Computed values

Compound	Symmetry	Theory	Remark	E_form [eV/atom]
PbSn2ZnSe4	P4mm	hybrid DFT (HSE06)	doubtful: it includes the strain energy of another functional's geometry	-0.42